- Fe2MnTi3 (P4/mmm, tetragonal), neutral Ti-site vacancy (V_Ti) (next to 8 Fe), calculated in a cell of 24 atoms: r²SCAN (remark: doubtful) density of states within about 0.4 eV of the Fermi energy 0.745 states/eV per atom, degree of spin polarisation around E_F -45.29 %, largest on-site spin moment 2.051 Bohr magnetons
- BiLa14Mg (P4/mmm, tetragonal), neutral La-site vacancy (V_La) (site 2 of 5), calculated in a cell of 32 atoms: r²SCAN density of states within about 0.4 eV of the Fermi energy 1.378 states/eV per atom
- Ga3Ba2Si (Fmmm, orthorhombic): optB88-vdW density of states within about 0.4 eV of the Fermi energy 0.491 states/eV per atom
- InCu3Au4 (C2/m, monoclinic), neutral Au-on-In antisite (Au_In), calculated in a cell of 32 atoms: optB86b-vdW (remark: doubtful) density of states within about 0.4 eV of the Fermi energy 0.323 states/eV per atom